VPt3 [Pm-3m], on the lattice of VZn3 | PBEsol | calculated band gap 0.00 eV